Simulation summary

At the MS-PBEl level, NbTi2Te2Se4 (space group C2/m) (remark: doubtful: it includes the strain energy of another functional's geometry) shows an E_f of -0.9 eV/atom.
According to rev-vdW-DF2, Hf3Pt2Ag3 (space group P-62m) (remark: doubtful: it includes the strain energy of another functional's geometry) has an E_f of -0.6 eV/atom.
According to r²SCAN+D3(BJ), Hf3S3Se2Te (space group Cm) has an E_f of -1.6 eV/atom.
According to SOGGA, Pd4Pt4Si3Ge (space group I4mm) has an E_f of -0.7 eV/atom.